Calculated properties

At the HSE06 hybrid DFT level, GdSc15O24 (C2) shows a computed direct band gap of 5.65 eV.
According to HSE06 hybrid DFT, monoclinic La5 N1 O2 S4 (C2/m) has a computed direct band gap of 2.76 eV and a computed band gap including spin-orbit coupling of 2.27 eV.